{"formula": "orthorhombic B5N4P", "sg": "Imm2", "xc": "r2SCAN meta-GGA", "mean atomic volume [Å^3/atom]": 7.0}